Calculated properties

polar Pca2₁ phase of HfO2 with 3.12 cat.% Sc and H on 1.56% of anion sites, stress-free, one quasi-random Hf31ScO63H cell, lowest unconstrained path found for polarization reversal in 32 formula units; HSE06 on r2SCAN+rVV10 geometries; computed band gap (at the transition state) 5.94 eV
AlN:Mg,Ti (16.7 and 16.7 cat%, respectively), layered hexagonal structure with the layers fixed flat, clamped to the wurtzite phase's (0001) plane at +2% biaxial strain, one quasi-random Al32Mg8Ti8N48 cell; r2SCAN+rVV10 (remark: the same calculation in HSE06 missed its lab check); computed band gap (counting any defect levels) 0.66 eV
anatase TiO2 with 2 Ga for Ti and 1 O vacancy in 24 formula units, lowest arrangement found, stress-free, space group Pm; DD-PBE0 on r2SCAN+rVV10 geometries (remark: not checked against measurements); computed band gap 3.76 eV
bilayer of GaSe-type GaInSe2 (Se-Ga-In-Se from the bottom) on ZrSe2 in AbC AccA stacking, sites lettered from the bottom, anions in capitals, strained to a common lattice; HSE06 on r2SCAN+rVV10 geometries (remark: not checked against measurements); computed band gap 1.23 eV
germanium and tin co-doped ZrO2, monoclinic P21/c polymorph, 6.25% and 6.25% of cation sites respectively, stress-free, one quasi-random Zr28Ge2Sn2O64 cell; HSE06 (remark: not checked against measurements); computed band gap (counting any defect levels) 5.26 eV
rock salt GaN with Zn on 6.25% of the cation sites and W on 2.08% of the cation sites, stress-free, one quasi-random Ga44Zn3WN48 cell; HSE06 on r2SCAN+rVV10 geometries (remark: this method missed its lab check); computed band gap (counting any defect levels) 1.94 eV
polar orthorhombic (Pca21) Hf0.5Zr0.5O2 with N on 3.12% of the anion sites and compensating vacancies on 1.56% of the O sites, clamped to the polar phase's (111) plane at -2% biaxial strain, in its own lowest orientation, one quasi-random Hf16Zr16O61N2 cell; HSE06 on r2SCAN+rVV10 geometries (remark: not checked against measurements); computed band gap (counting any defect levels) 4.66 eV
polar orthorhombic (Pca21) HfO2 with Y on 6.25% of the cation sites and Nb on 6.25% of the cation sites, clamped to the polar phase's (001) plane at -2% biaxial strain, in its own lowest orientation, one quasi-random Hf28Y2Nb2O64 cell; r²SCAN (remark: not checked against measurements); computed band gap (counting any defect levels) 3.56 eV